Calculated properties

Calculations on scandium oxide (R-3, rhombohedral) with MACE-MPA-0 (machine-learned potential) yield an energy relative to the Pna21 structure of 15.50 meV/atom.
Calculations on MnRhNiPb (F-43m) with DFT-PBE yield a magnetic moment of 1.09 μB per atom.
Calculations on ordered In0.5Ga0.5P (P3m1, trigonal) ((0001) plane strained biaxially by +0.8%) with PW91 yield a volume of 24.3 Å³ per atom.
With SevenNet-0 (machine-learned potential), we obtain for FeB-type HfSi (Pnma) (+1.5% biaxial strain in the (001) plane) an energy relative to the unstrained cell of 6.264 meV/atom and a mean in-plane stress, positive in tension of 3.793 GPa.